Simulation summary

compound & space group & system & method & volume per atom [Å³/atom] \\
\hline
In$_4$P$_3$Cl$_3$ & #2 & (001)-plane biaxial strain: +2% & optB88-vdW & 26.4 \\